Simulation summary

V2Hf2C3 in C2/m, Zr atom occupying a Hf lattice site, on 1 of 10 sublattice sites by HSE06 → density of states within about 0.4 eV of the Fermi level 0.288 states/eV per atom
GaAl3Cu2Pt8La2 in Pm by PBEsol → formation energy -0.82 eV/atom
AlW4Se8(001) slab in F-43m, 15.2 Å thick film by HSE03 → work function 4.69 eV
CoNbGe in F-43m by PBEsol+DMFT → largest lasting moment of a d shell in the paramagnet 0.039 μB, largest instantaneous moment of a d shell 1.719 μB